Calculated properties

| Compound | Space group | Functional | Result |
|---|---|---|---|
| Ga2 O7 Y2 Zn1 | P63mc, hexagonal | r2SCAN | net moment 0.00 μB/atom |
| Li7N2H | P-6m2 | HSE06 | theoretical band gap 2.30 eV |
| CuTaBr3Cl3 | R3 | LAK | theoretical excess of the least direct gap over the band gap in LAK 0.08 eV |
| IrGa3 | P63/mmc | r2SCAN | volume 15.9 Å³/atom |
| Al2 As2 Sn1 | Pnma, orthorhombic | HSE06+D3 | theoretical band gap 0.63 eV |
| Ag2 Au1 Cu1 I4 | I-4, tetragonal | r2SCAN+rVV10 | volume 32.0 Å³/atom |
| Ge2 Hg2 Sr1 | I4/mmm, tetragonal | r2SCAN | highest vibration at Γ, without the longitudinal shift 239 cm⁻¹; lowest optical vibration 23 cm⁻¹; frequency of Sr in step with its own copies 70 cm⁻¹ |
| RbMgBO3 | P213 | r2SCAN | mean electron mass 0.52 m_e |